Q: What does LAK ΔSCF on r2SCAN geometries give for a Hf atom (bonded to 7 O at 2.16 to 2.30 Å and 1 C at 2.25 Å; bonded to the added C; 3.1 Å into the monoclinic HfO2(010) from the electrode's outer plane) at C on O's site (2.2 Å into the monoclinic HfO2(010) from the electrode's outer plane) in a stack of MIM structure with a monoclinic HfO2(010) dielectric, TiN(001) electrodes and 3.7 × 10¹⁴ cm⁻² of excess O (remark: atoms' shifts narrowly missed their lab check; one small model of the interface; the oxide's binding energies are probably too high)?
A: The ΔEB(Hf 4f) relative to HfF4 vapor (solid referred to the Fermi level, vapor to the vacuum level) is -8.44 eV.